Calculated properties

[SnCl(H2O)5]³⁺(aq), singlet state, octahedral geometry by B3LYP-D4/C-PCM with no outer waters => internuclear distance of the Sn–Cl bond 2.323 Å, d_min(Sn–OH2) 2.123 Å, longest Sn–OH2 bond length 2.130 Å